{"formula": "Ag2HgBr2I2", "sg": "P1", "xc": "DFT (PBEsol)", "electron effective mass [m_e]": 0.21}